r²SCAN gives nitrogen vacancy (V_N) in the vicinity of the SiO2/GaN(1-100) interface (6.2 Å into the GaN from interface 1, total charge +2, reaction: H in the N vacancy → the vacancy + H on a nearby anion) (remark: one path at one site in one model; not checked against measurements) an energy of reaction (final minus initial state) of 1.19 eV.

PW6B95-D3(BJ)//ωB97X-D3(BJ) gives the reactant complex of the gas-phase silylation ScBr3 + Si2Cl6 → Sc(SiCl3)Br2 + SiBrCl3 (singlet) (remark: not checked against measurements) a 298 K enthalpy referenced to the isolated reactants of -62.9 kJ mol⁻¹.

r²SCAN gives the recoil ejection of HfBr from the surface of bromine-modified reconstructed m-HfO2(001), with O replaced by 2 Br (2.8 per 100 Å²) (outward-normal kick to the whole HfBr group, 3 Hf-O and 1 Hf-Br bonds to the surface, Hf 2.47 Å below the highest atom, 1.06 nm² cell, 0 K) (remark: not checked against measurements) an E_removal (neutral HfBr to infinite separation, unrelaxed) of 17.76 eV.

DD-RSH-CAM predicts that Mn substituting for Ba in tetragonal barium titanate (P4mm) (remark: the perfect host is probably unstable at 0 K; less sure for a partly filled d or f shell; this method missed its lab check) has a (+1/0) level relative to the valence band maximum of 2.25 eV, a (+1/0) level's depth below the conduction band minimum of 2.07 eV, a (0/-1) level relative to the valence band maximum of 3.56 eV and a (0/-1) level's depth below the conduction band minimum of 0.76 eV.

PBEsol ΔSCF on r²SCAN+rVV10 geometries gives a C atom (in C9H21O3Ti; bonded to H, O and 2 C; one of 3 alike) of reacted Ti(OiPr)4 (split into C9H21O3Ti (on O and Zr) and C3H7O (on Zr)) on bare monoclinic ZrO2(-111) (coverage 0.56 per nm²) (remark: its lab check passed, but had no case like this; other products may be lower) a binding energy Eb of the carbon 1s level with respect to the vacuum level of the surface without adsorbates (calibrated to one measured line) of 291.57 eV.

rev-vdW-DF2 predicts that the band of the Si-O stretch of OH bonded to Si (mixed with the motion of the slab's own bonds; the higher in wavenumber of 2 such; one mode per cell) at the reacting site after the step O-HfI3* + H2S → O-HfI2(SH)* + HI (earlier: HfI4 binds at O-H and loses I as HI) on α-cristobalite SiO2(101) with 4.9 single silanols per nm² (1.6 nm² cell) (remark: such values missed their lab check in r2SCAN+rVV10; the product may have lower forms) has a harmonic frequency ω of 957 cm-1.

r²SCAN+rVV10 gives a shorted capacitor of wurtzite Al0.67Sc0.33N (0001) between Ti-ended TiN(111) electrodes (8 cation planes thick, ordered alloy with zigzag chains of the rarer cation, rock-salt TiN strained to fit the film, abrupt single-domain model, with Pt in place of the metal of the electrode's first plane at its top interface, polarized toward the top interface) (remark: not checked against measurements; the electrode is strained by up to 5.6%; an electrode reconstructed) a shift of the top interface's electron barrier from the unmodified interface's of 0.55 eV.

r²SCAN gives an O atom (bonded to 3 Zn; 3.77 Å from the defect) at interstitial H (charge -1; as H on metal; nearest metals Zn at 1.6 Å, Ga at 1.8 Å, Ga at 2.9 Å, Zn at 3.1 Å and Zn at 3.2 Å) in amorphous Ga-Zn oxide (Ga:Zn = 2:1) (remark: not checked against measurements; a learned potential made the glass; usually not the lowest form at this charge; without the cell's charged background, about 0.2 eV higher per unit of positive charge; with the core hole its sign may differ) an O 1s binding energy shift without final-state effects, relative to the O average in the defect-free film of -1.12 eV and an initial-state oxygen 1s core-electron binding energy minus that of the same atom without the defect of -0.03 eV.

r²SCAN+rVV10//rev-vdW-DF2 predicts that the surface reaction SiH2I2* → SiH2I* + I* on silicon-terminated TaSi2(10-12) precovered with 3.9 N(CH3)2/nm² (surface cell area 1.53 nm²) (remark: the same calculation in rev-vdW-DF2 missed its lab check on clean surfaces' barriers; the layer rearranges into a higher form than its reference, and a lower one may exist; any barrier to entering the layer is left out; only an estimate, as no saddle converged) has an ETS relative to the gas-phase reactant of 0.35 eV.

G0W0@ωB97X-D3(BJ)//ωB97X-D3(BJ) predicts that gaseous SbH2Br (name: bromodihydridoantimony) (remark: not checked against measurements) has a binding energy of the occupied level numbered 2 from the HOMO, degenerate sets counted once of 10.6 eV, a binding energy of the occupied level numbered 3 from the HOMO, degenerate sets counted once of 11.3 eV, a binding energy of the occupied level numbered 4 from the HOMO, degenerate sets counted once of 12.5 eV, a binding energy of the occupied level numbered 5 from the HOMO, degenerate sets counted once of 12.9 eV, a binding energy of the occupied level numbered 6 from the HOMO, degenerate sets counted once of 18.6 eV and a binding energy of the occupied level numbered 7 from the HOMO, degenerate sets counted once of 24.0 eV.

RPBE on r²SCAN geometries gives Y substituting for Si in pentatitanium trisilicide (P6_3/mcm) (Δμi ≤ 0 and vacancy E_f ≥ 0 as the only bounds on the rich limits, no limits from other compounds) (remark: not checked against measurements) an Y impurity formation energy in the Ti-rich limit, referenced to bulk Y of 3.24 eV and an Y impurity formation energy in the Si-rich limit, referenced to bulk Y of 5.24 eV.

r²SCAN+rVV10 predicts that the band of the umbrella of CH3 bonded to Si (3 modes per cell) at the reacting site after the step Ge-H* + SiMe3(NMe2) → Ge-SiMe3* + HNMe2 on H-terminated Ge(100)-(2×1) (one H per dimer atom) (cell area 1.3 nm²) (remark: not checked against measurements; the product may have lower forms) has an out-of-plane IR intensity per cell of 6.2 km/mol.

r²SCAN predicts that an O atom (bonded to 1 Ga and 2 Zn; 3.58 Å from the defect) at an O vacancy (charge 0; the missing O was bonded to 3 Ga and 1 Zn; nearest metals Ga at 1.4 Å, Ga at 1.8 Å, Zn at 2.6 Å, Ga at 2.8 Å and Ga at 3.5 Å) in amorphous Ga-Zn mixed oxide with a molar Ga-to-Zn ratio of 5:1 (remark: not checked against measurements; a learned potential made the glass; includes a lasting rearrangement of the glass; with the core hole its sign may differ) has an O 1s binding energy shift without final-state effects, relative to the O average in the defect-free film of -0.37 eV and an initial-state oxygen 1s core-electron binding energy minus that of the same atom without the defect of 0.03 eV.

ωB97X-D3(BJ) predicts that the exchange reaction Ta(CH3O)5(g) + Si2H6(g) → TaH(CH3O)4(g) + CH3OSiH2SiH3(g) has a ΔS of reaction at 1 bar and 298 K of 19.3 J/(mol K) and a ZPE contribution to the enthalpy of reaction of 1.5 kJ mol⁻¹.

PBE0-D3(BJ)/SMD//B3LYP-D4 with no outer waters predicts that the aqueous conversion of [Ge(H2PO4)(OH)(H2O)] (trigonal pyramidal, singlet, ligand bound by 1 phosphoryl O, protonated at phosphoryl O ×2) to [Ge(H2PO4)(OH)(H2O)2] (seesaw, singlet, ligand bound by 1 phosphoryl O, protonated at phosphoryl O ×2) (balanced by liquid water; ligand, in any protonation state: phosphate) (remark: not checked against measurements) has a ΔG⦵ at 25 °C of 15.9 kJ mol⁻¹.

r²SCAN+rVV10 predicts that a C atom (in C2H5; bonded to 3 H and C) of reacted AlEt3 (split into C4H10Al (on Ga and O) and C2H5 (on Ga)) on bare (010)-oriented β-Ga2O3 surface (adsorbate coverage of 0.73 per nm²) (remark: the surface is metastable, as it has a lower form; other products may be lower) has a length of the shortest carbon–hydrogen bond of 1.09 Å, a longest C–H bond of 1.11 Å, a d_C-C of 1.53 Å and a height above the topmost non-hydrogen atom of the adsorbate-free surface of 2.1 Å.